First-principles data

Q: What does r2SCAN molecular dynamics give for the recoil ejection of F from the surface of initially bare cubic TaN(100), then modified (added F: 5.2 per nm²) (kick along the outward normal to the F atom, which has 1 F-Ta bond to the surface and is outermost, 0.77 nm² cell at 0 K, one trajectory after a recoil of 6.21 eV) (remark: the fragment may still share charge with the slab where its flight was stopped)?
A: The kinetic energy of the F along the normal (at 7.09 fs) is 4.76 eV, the kinetic energy of the F along the normal (at 15.59 fs) is 3.07 eV, the kinetic energy of the F along the normal (at 24.29 fs) is 2.11 eV, the kinetic energy of the F along the normal (at 36.88 fs) is 1.53 eV and the kinetic energy of the F along the normal (at 51.23 fs) is 1.24 eV.